Simulation summary

A surface Si atom (bonded to 3 Si, and to N of the adsorbate; 0.4 Å below the adsorbate-free surface's top heavy atom; one of 2 alike) beside intact adsorbed HfCp(NMe2)3 on clean Si(100)-p(2×2) with buckled dimers (adsorbate coverage of 0.85 per nm²) was studied in r2SCAN+rVV10 (remark: partly dissociated, with a bond stretched by over 18%), where its shortest bond length Si-Si equals 2.33 Å, its longest bond length Si-Si equals 2.37 Å and its bond length Si-N (to the adsorbate) equals 1.86 Å.